r²SCAN predicts that Li2YReO6 (R3) (remark: without LO-TO splitting) has a highest phonon wavenumber at q = 0 (without LO–TO splitting) of 863 1/cm.